Q: What does LDA on r²SCAN+rVV10 geometries give for a slab of Pca2_1 Hf0.5Zr0.5O2(111) in contact on both sides with the (111) surface of short-circuited rhodium electrodes (6 cation planes thick, ordered alloy, fcc Rh strained to fit the film, abrupt single-domain model, polarization counted from cubic fluorite, with 1/2 F added for each outermost cation at its top interface, polarized toward the top interface) (remark: not checked against measurements; the film became distorted at an interface; includes any change in the interface's reconstruction)?
A: The energy change from the stoichiometric interface (relative to F2 at 0 K, uncorrected) is -3.36 eV per F added.

Task: estimate the PBEsol with a finer k-mesh on r²SCAN+rVV10 geometries result for the short-circuited Ru(0001)/Pca2_1-ZrO2(111)/Ru(0001) heterostructure (6 cation planes thick, hcp Ru strained to fit the film, abrupt single-domain model, polarization counted from cubic fluorite, with 1/2 F added for each outermost cation at its top interface, polarized away from the top interface) (remark: not checked against measurements; includes any change in the interface's reconstruction).
Answer: energy change from the stoichiometric interface (relative to F2 at 0 K, uncorrected) -3.02 eV per F added